r2SCAN+rVV10 gives Cs2SiTe3 in C2/m a formation energy of -0.81 eV atom⁻¹. G0W0 from r2SCAN predicts that BeCrV5B7As2O32 in P2 has a calculated E_g (G0W0) of 4.41 eV. r²SCAN predicts that the (0 0 1) face of Mo3Pd25In4 in P4mm has a surface energy per unit area of 1.36 J/m². HSE06 gives Mg3Ge2Te2 in P-3m1 a calculated E_g of 0.24 eV. r²SCAN gives Mn4As3Te in Cmmm a bulk modulus of 71 GPa. r²SCAN predicts that the (101) surface of Sc2Os in Pnma has a surface energy per unit area of 1.49 J/m². r²SCAN gives Hf3AlC in Pm-3m a Wulff-shape surface energy Σγ_hkl A_hkl/ΣA_hkl of 2.02 J/m², a relative area of the most exposed facet family in the Wulff construction of 57 %, an equilibrium morphology flatness of 1, an equilibrium crystal shape (ECS) elongation of 1, a Wadell sphericity of the Wulff polyhedron of 0.93 and a nanoparticle formation energy (size 5 nm) of -0.258 eV atom⁻¹. r²SCAN predicts that YZr2TaSnC3 in P63mc has a mean atomic volume of 15.6 Å³/atom. r²SCAN gives Zr5CuSn3 in P63/mcm a bulk modulus of 118 GPa. r²SCAN predicts that the (1 0 0) face of SmNi3Ge3 in I4/mmm (non-spin-polarized) has a work function of 4.18 eV. r²SCAN predicts that the (1 0 0) face of Rb2CuSbSe4 in I-4 has an ionization potential (IP) of 5.12 eV. r²SCAN gives Ca4Ga4Al2O12(O2) in Cm a separation between the STH level and the top of the valence band of 3.01 eV and a self-trapping energy for holes of 1.49 eV. r²SCAN predicts that the (0001) face of Nb2HgC in P-3m1 (remark: on (0001), nearest to Hg) has an energy barrier for dissociating gaseous H2O on the surface (r²SCAN) of 1.34 eV, a kinetic barrier to dissociation of surface-bound H2O with the r2SCAN meta-GGA of 1.55 eV and a H2O dissociation TS energy (r2SCAN) of 1.34 eV. r2SCAN+rVV10 predicts that CsRbAuTl2In4 in I4mm has a calculated density of 7.41 g/cm^3, a formation energy with respect to competing phases of 27 meV atom⁻¹, a cohesion energy of 2.53 eV atom⁻¹ and a N(E_F) of 0.36 per eV per atom. r²SCAN gives the (10-12) face of TiMoC2 in P63/mmc a work function of 4.46 eV. HSE06 gives orthorhombic CaTiO3 in Pnma a calculated min. direct gap of 3.95 eV, a calculated density of 4.08 g/cm^3 and a formation energy with respect to competing phases of -16 meV atom⁻¹. When it is measured, the smallest direct gap is 3.5 eV (orthorhombic perovskite, Gamma-Gamma, approximate) and the density is 4.1 g/cm³ (293 K).